First-principles data

With DFT-PBEsol, we obtain for hexagonal ordered Al0.5In0.5Zr2C (space group P-6m2, no. 187) a mean atomic volume of 17.5 Å^3/atom. With PET-OMAD-S (machine-learned potential), we obtain for orthorhombic Al2BaTe4 (space group Cccm, no. 66) (remark: without LO-TO splitting) a highest phonon wavenumber at q = 0 (without LO–TO splitting) of 348 cm^-1.